DFT results

When the reaction [C6H5N]H* + HfCl4 → [C6H5N]HfCl3* + HCl at a full inhibitor layer of aniline (bound by aniline → C6H6N* + ½ H2; 2.4 per nm²) on clean Ta(110) (1.23 nm² periodic slab, gas held at 10 Pa) is calculated with transition-state theory on optB88-vdW//r²SCAN+rVV10 (remark: not checked against measurements; with estimated vibrations), the activation energy for reaction out of the adsorbed state from the Arrhenius equation at 250 °C is 1.27 eV, the log10 k_fwd (k_fwd in s⁻¹, adsorbed reactant) at 250 °C is 0.9 and the log10 of the probability of reaction per gas-surface collision at 250 °C is -8.9.
When the reaction [C6H6N]* + MoCl5 → Cl* + [C6H6N]MoCl4* at a full inhibitor layer of aniline (bound by aniline → C6H6N* + ½ H2; 3.3 per nm²) on bare Ru(10-10) (0.92 nm² cell, gas at 10 Pa) is calculated with transition-state theory on optB88-vdW//r²SCAN+rVV10 (remark: not checked against measurements; each molecule is taken to wait as the bound ion; its electronic state is in doubt; r2SCAN+rVV10's magnetism here may be an artefact; the adsorbed precursor is ionized, so this holds only at about one per cell; with estimated vibrations), the activation energy for reaction out of the adsorbed state from the Arrhenius equation at 400 °C is 0.62 eV, the log10 k_fwd (k_fwd in s⁻¹, adsorbed reactant) at 400 °C is 6.3 and the log10 of the forward turnover frequency in s⁻¹ at 400 °C, neglecting the reverse reaction is 4.1.
When the reaction Ru(cymene)(chd·H)* + H2 → RuH(cymene)(chd·H)* + H* (with that H on an atom that held the fragment) on amorphous SiO2 surface with 4.1 OH per nm², after Ru(cymene)(chd) adsorption via H transfer from O-H* to chd, giving O-Ru(cymene)(chd·H)* (1.45 nm² periodic slab, gas held at 10 Pa) is calculated with transition-state theory on rev-vdW-DF2//r²SCAN+rVV10 (remark: not checked against measurements; a lower path may exist; one patch of a glass that a learned potential made; the precursor's own reaction is doubtful; the slab has a lower form), the activation energy for reaction out of the adsorbed state from the Arrhenius equation at 250 °C is 1.07 eV, the log10 k_fwd (k_fwd in s⁻¹, adsorbed reactant) at 250 °C is -0.5 and the log10 of the forward turnover frequency in s⁻¹ at 250 °C, neglecting the reverse reaction is -6.9.
When the reaction CoCp2 → C10H9Co* + H* (by C-H scission; CoCp2 = bis(cyclopentadienyl)cobalt) at a full inhibitor layer of butanethiol (bound by BuSH → C4H9S* + ½ H2; 6.1 per nm²), less one molecule per cell, on clean Co(0001) (1.47 nm² periodic slab, gas held at 10 Pa) is calculated with transition-state theory on optB88-vdW//r²SCAN+rVV10 (remark: not checked against measurements; a higher saddle may lie on the way; an unconfirmed saddle; its electronic state is in doubt; with estimated vibrations), the activation energy for reaction out of the adsorbed state from the Arrhenius equation at 250 °C is 1.39 eV and the log10 k_fwd (k_fwd in s⁻¹, adsorbed reactant) at 250 °C is -2.2.